- Na2ZnS2 (Ibam): PBEsol+D3(BJ) (remark: doubtful: it includes the strain energy of another functional's geometry) energy of formation -1.07 eV per atom